We ran DFT (r2SCAN) on orthorhombic Al6Cu5Ni [Cmmm] and found that its E_form is -0.28 eV atom⁻¹.
We ran hybrid DFT (HSE06) on the (010) surface plane of orthorhombic Ga5Co6Fe [Cmmm] (slab thickness = 12.1 Å) (remark: doubtful: the cells may be in different spin or electronic states, so their differences needn't come from the stated change) and found that its net magnetization is 0.95 μ_B/atom.
We ran DFT (r2SCAN) on a neutral Au_{Zn} center in cubic Zn2AuTi [Fm-3m] (32-atom supercell) and found that its mean outward displacement of first-shell atoms from the defect site is 0.069 angstrom and its maximum change in position of a host atom is 0.131 angstrom.
When a neutral Vac_{Mo} center in tetragonal Ir2MnMo [P4/mmm] (32-atom supercell) is calculated with PBEsol+DMFT, the maximum long-time d-shell magnetic moment in the paramagnetic phase is 1.920 μB and the max. d-shell μ_inst is 2.671 μB.